Simulation summary

Q: What does HSE06 give for a pair made of zirconium incorporated on the hafnium sublattice and lanthanum incorporated on the hafnium sublattice in orthorhombic HfO₂ in Pca2₁ (charge 0, spin 1/2, about C1 symmetry, nucleus: La with 8 O at 2.29 to 2.97 Å, part of the defect, 2.32 Å from the atom with the most spin) (remark: a lower, rearranged state exists; the electron may be partly the host's own)?
A: The net spin on the atom (in its Voronoi cell) is 0.031 electrons, the net s spin on the atom (in its PAW sphere) is 0.004 electrons, the net p spin on the atom (in its PAW sphere) is 0.020 electrons, the net d spin on the atom (in its PAW sphere) is 0.006 electrons and the net f spin on the atom (in its PAW sphere) is 0.005 electrons.

Q: What does r2SCAN on HSE06 geometries give for niobium incorporated on the zirconium sublattice in monoclinic ZrO₂ (charge -1, spin 1, about C1 symmetry, nucleus: Zr with 7 O at 2.07 to 2.26 Å, 3.43 Å from the atom with the most spin)?
A: The net spin on the atom (in its Voronoi cell) is 0.013 electrons.

Q: What does DD-PBE0 on HSE06 geometries give for a pair made of an interstitial hydrogen atom and manganese incorporated on the gallium sublattice in wurtzite GaN in P6₃mc (charge 0, spin 5/2, about C3v symmetry, nucleus: Mn with 1 H at 1.90 Å and 4 N at 2.00 to 2.46 Å, part of the defect and with the most spin)?
A: The net spin on the atom (in its Voronoi cell) is 4.364 electrons.

Q: What does PBEsol on HSE06 geometries give for B on Al's site next to S on N's site in wurtzite AlN in P63mc (charge 0, spin 1/2, about Cs symmetry, nucleus: Al with 4 N at 1.90 to 1.93 Å, 3.12 Å from the atom with the most spin, mean of 2 alike) (remark: this charge is never the stable one)?
A: The net spin on the atom (in its Voronoi cell) is 0.017 electrons.

Task: estimate the r2SCAN on HSE06 geometries result for Al on Si's site next to Al on Si's site in 4H-SiC in P63mc (4H polytype, charge -1, spin 1/2, on the hexagonal site of Si and the hexagonal site of Si, about Cs symmetry, nucleus: Si with 4 C at 1.85 to 1.90 Å, 3.57 Å from the atom with the most spin, mean of 4 alike).
Answer: net spin on the atom (in its Voronoi cell) -0.001 electrons

Task: estimate the HSE06 result for S on Si's site next to interstitial F in diamond cubic Si in Fd-3m (charge 0, spin 1/2, about Cs symmetry, nucleus: Si with 4 Si at 2.36 to 2.37 Å, 5.88 Å from the atom with the most spin, mean of 2 alike) (remark: probably depends on the cell's size; sensitive to the k-mesh).
Answer: net spin on the atom (in its Voronoi cell) 0.007 electrons, net s spin on the atom (in its PAW sphere) 0.002 electrons and net p spin on the atom (in its PAW sphere) 0.001 electrons

Task: estimate the HSE06 result for Mn on B's site in BN in F-43m (charge 0, spin 2, about D2d symmetry, nucleus: Mn with 4 N at 1.81 to 1.82 Å, part of the defect and with the most spin) (remark: the ground state is unsure).
Answer: net spin on the atom (in its Voronoi cell) 3.517 electrons, net s spin on the atom (in its PAW sphere) 0.022 electrons, net p spin on the atom (in its PAW sphere) 0.110 electrons and net d spin on the atom (in its PAW sphere) 3.350 electrons

Task: estimate the HSE06 result for a pair made of gallium incorporated on the tin sublattice and fluorine incorporated on the oxygen sublattice in rutile SnO₂ in P4₂/mnm (charge +1, spin 1/2, about Cs symmetry, nucleus: Sn with 6 O at 2.01 to 2.20 Å, 2.2 Å from the atom with the most spin).
Answer: net spin on the atom (in its Voronoi cell) -0.006 electrons, net s spin on the atom (in its PAW sphere) -0.003 electrons, net p spin on the atom (in its PAW sphere) -0.006 electrons, net d spin on the atom (in its PAW sphere) -0.003 electrons and net f spin on the atom (in its PAW sphere) 0.001 electrons

Q: What does r2SCAN on HSE06 geometries give for a pair made of strontium incorporated on the lanthanum sublattice and aluminum incorporated on the lanthanum sublattice in A-type La₂O₃ (charge 0, spin 1/2, about C1 symmetry, nucleus: La with 7 O at 2.36 to 2.78 Å, 2.71 Å from the atom with the most spin) (remark: a lower, rearranged state exists)?
A: The net spin on the atom (in its Voronoi cell) is -0.005 electrons.

Q: What does r2SCAN on HSE06 geometries give for an indium antisite on the phosphorus site in cubic InP in F4̄3m (charge +1, spin 3/2, about Td symmetry, nucleus: In with 4 P at 2.55 to 2.57 Å, 6.49 Å from the atom with the most spin, mean of 12 alike)?
A: The net spin on the atom (in its Voronoi cell) is 0.013 electrons.

Q: What does r2SCAN on HSE06 geometries give for a pair made of an oxygen vacancy and yttrium incorporated on the zirconium sublattice in HfZrO₄ in Pc (polar orthorhombic phase, Hf and Zr in alternate (001) planes, charge +2, spin 1/2, on the O site with 1 Hf and 2 Zr at a mean 2.11 Å, about C1 symmetry, nucleus: Hf with 7 O at 2.05 to 2.22 Å, 2.14 Å from the atom with the most spin)?
A: The net spin on the atom (in its Voronoi cell) is -0.017 electrons.

Task: estimate the PBEsol on HSE06 geometries result for a pair made of a gallium vacancy and an arsenic antisite on the gallium site in zinc blende GaAs in F4̄3m (charge 0, spin 1/2, about C1 symmetry, nucleus: Ga with 4 As at 2.43 to 2.52 Å, 2.43 Å from the atom with the most spin) (remark: probably depends on the cell's size).
Answer: net spin on the atom (in its Voronoi cell) 0.016 electrons